First-principles data

Formula, Symmetry, Case, Theory, Remark, Result
hydroxylated (101) face of α-cristobalite SiO₂ with 4.9 OH nm⁻² present as single silanols, -, "band of the bend of OH bonded to Si (mixed with the Si-O stretch of OH bonded to Si; motion of the slab's own bonds; the lower in wavenumber of 2 such; 4 modes per cell) at the reacting site after the step O-MoOCl3* + H2O → O-MoOCl2(OH)* + HCl (earlier: MoOCl4 binds at O-H and loses Cl as HCl), 1.6 nm² per periodic cell", r2SCAN+rVV10, such values missed their lab check in r2SCAN+rVV10; the product may have lower forms, harmonic wavenumber of the lowest mode in the band 961 1/cm; maximum harmonic wavenumber among the band's modes 985 1/cm
clean (110)-oriented AlAs surface, -, "neutral Si atom on Al's site, in-plane supercell area 1.36 nm²", r2SCAN+rVV10, -, "mean Si–host bond length with Si in the top atomic layer 2.38 Å; mean Si–host bond distance with Si in the 2nd atomic layer 2.39 Å; mean Si–host bond length with Si two atomic layers below the topmost layer 2.39 Å; average Si bond length to host neighbours, 4th atomic layer 2.40 Å; d_avg of the Si–host bonds with Si in atomic layer 6 2.40 Å"
clean Mo(211) surface after uptake of 16.5 N atoms/nm², -, "reaction N(g) → N(surface), 0.97 nm² slab cell", rev-vdW-DF2//r2SCAN+rVV10, "r2SCAN+rVV10 missed its lab check; a rebuilt layer, which a real surface needn't reach; its electronic state is in doubt; r2SCAN+rVV10's magnetism here may be an artefact", mean energy of reaction for building up this coverage from zero -6.45 eV
amorphous-phase In₂O₃, -, "In atom (with a share of the trapped electrons; neighbours O at 2.14, 2.17, 2.19, 2.21 and 2.32 Å; nearest metal In at 3.00 Å; 2.94 Å from the defect) at interstitial H (charge -1; as a hydroxyl; nearest metals In at 2.3 Å, In at 2.6 Å, In at 2.7 Å, In at 2.9 Å and In at 3.0 Å)", HSE06 ΔSCF on r2SCAN geometries, "not checked against measurements; a learned potential made the glass; metals trap two of the electrons, and in HSE06 such forms are almost never as stable as charge +1; includes a lasting rearrangement of the glass; without the cell's charged background, about 0.2 eV higher per unit of positive charge", "In 3d chemical shift in binding energy, referenced to the average of all In sites in the defect-free film 0.02 eV"
amorphous indium gallium oxide with an atomic In:Ga ratio of 1:5, -, "O atom (of a hydroxyl; neighbours Ga at 1.84 Å (which has 4 O), Ga at 1.95 Å (4 O); H at 1.002 Å; 1.0 Å from the defect) at an O vacancy holding two H (charge +2; as one H on metal and a hydroxyl; the missing O was bonded to 3 Ga; nearest metals Ga at 1.8 Å, Ga at 2.1 Å, Ga at 2.1 Å, Ga at 3.1 Å and Ga at 3.6 Å)", r²SCAN, such values missed their lab check; a learned potential made the glass, nuclear quadrupole coupling constant C_Q of ¹⁷O 7.30 MHz; EFG asymmetry parameter η 0.39
ordered In₀.₂₅Al₀.₇₅P, #215, "Cu-for-In substitution, ordered alloy", HSE06, this method missed its lab check on levels, luminescence band width at 300 K for capture of a hole by the defect with charge -2 0.26 eV
bare Ge(100) p(2×2) surface with tilted dimers, -, "C atom (bonded to H and 2 C, and to Ge of the surface) of intact adsorbed Pt(MeCp)Me3, surface coverage 0.78 nm⁻²", HSE06 ΔSCF on r2SCAN+rVV10 geometries, "its lab check passed, but had no case like this; partly dissociated, with a bond stretched by over 18%; at best metastable, as a reacted form is lower", "C 1s binding energy (referenced to the vacuum level of the adsorbate-free surface, calibrated to one measured line) 289.24 eV"
AlH2(Me-amd) adsorbed on Al/Cu-terminated η2-CuAl(001) (axes b < c < a), -, "Me-amd: N,N'-dimethylacetamidinate", RPBE//rev-vdW-DF2, the same calculation in rev-vdW-DF2 missed its lab check, "adsorption energy ΔE_ads (exothermic negative) -0.77 eV; formation energy (reference phases: Al(s), CH₄(g), NH₃(g), H₂(g)) 4.22 eV"
parallel bilayer of Bi2SeTe2 in AbCaB BcAbC stacking, -, "atomic planes listed from the bottom, A/B/C for anions and a/b/c for cations", LDA, not checked against measurements, energy relative to AbCaB CaBcA stacking 163.26 meV per unit cell; vertical separation between the closest atomic planes of neighboring layers 3.740 Å
bare (0001)-oriented cobalt surface, -, "Ru atom (bonded to 6 C, and to 4 Co of the surface) of intact adsorbed RuCp2, surface coverage 1.19 nm⁻²", r2SCAN on r2SCAN+rVV10 geometries, "partly dissociated, with a bond stretched by over 18%; at best metastable, as a reacted form is lower", "Bader atomic charge q(Ru) in the electronic ground state 0.28 e; Q_Bader of Ru (final state, incl. core-hole charge) -0.03 e; local spin moment m_s(Ru) in the ground state 0.37 μB; Ru local magnetic moment (spin part, with core hole) 0.35 μB; Bader electrons gained by the adsorbate upon core-hole creation (overestimates the charge transfer) 1.14"
reaction NiCp(NO)(g) + 5/2 [AlH(CH3)2]2(g) → NiAl(s) + AlCp(g) + 3 Al(CH3)3(g) + HCHO(g) + 3 H2(g) + 1/2 N2(g), -, -, RPBE//rev-vdW-DF2, "this method missed its lab check, putting depositions too far uphill", ΔE_elec of reaction 0.17 eV; Gibbs free energy of reaction at 200 °C and 1 bar partial pressure of each gas -3.48 eV; Gibbs free energy of reaction at 300 °C and 1 bar partial pressure of each gas -4.16 eV; Gibbs free energy of reaction at 400 °C and 1 bar partial pressure of each gas -4.84 eV
rutile germanium oxide, -, "pair made of a F-for-O substitution and a N-for-O substitution, charge +1, spin 1/2, about C2v symmetry, nucleus: Ge with 5 O at 1.86 to 1.88 Å and 1 N at 1.97 Å, 1.97 Å from the atom with the most spin", HSE06, -, germanium-73 quadrupole coupling constant (QCC) -11.9 MHz; EFG asymmetry parameter η 0.54; N↑ − N↓ in the atom's Voronoi cell -0.007 electrons; net s-electron spin within the atom's projector augmented-wave sphere -0.004 electrons; PAW-sphere p spin population of the atom -0.009 electrons